tetragonal MgCaBa (I4mm), biaxially strained by +1% in the (110) plane; MS1; V/N 43.4 Å³ per atom
Mg2Cd2Zn2TeSe5 (Pm); DFT (PBEsol); V/N 26.5 Å³ per atom